Calculated properties

When CuCo in #8 is calculated with PET-OMat-S (machine-learned potential), the E_form is 0.12 eV per atom.

When Hf2ZrPb3O9 in #123 is calculated with SevenNet-l3i5 (machine-learned potential), the E_form is -2.49 eV per atom.